DFT results

Co2Si2Ge in P-3m1, trigonal; HSE12; calculated energy band gap: 0.0 eV
Ru2Ni2GeSi in P4mm, tetragonal, at the lattice parameters of Pt2Ni2GeSi; HSE06; calculated energy band gap: 0.0 eV